Q: What does r2SCAN ΔSCF on r2SCAN+rVV10 geometries give for a surface Zn atom (bonded to 3 O, and to Cl of the adsorbate; 1.5 Å below the adsorbate-free surface's top heavy atom) beside intact adsorbed SiH2Cl2 on hydroxylated (0001) surface of wurtzite ZnO with 5.6 bridging OH groups per nm² (coverage = 0.92/nm2) (remark: its lab check passed, but had no case like this; the slab has an unscreened polarization field; the slab's own field lowers the top's lines by roughly 0.2 eV against the substrate's; at best metastable, as a reacted form is lower; a bond of the surface opens)?
A: The XPS chemical shift of Zn 2p3/2 from the substrate component is 0.45 eV and the Zn 2p3/2 core-level shift excluding final-state screening, relative to the same line of the substrate is 0.43 eV.